DFT results

With r²SCAN, we obtain for Ga2Pt5Sc (#123) a volume of 15 Å³/atom.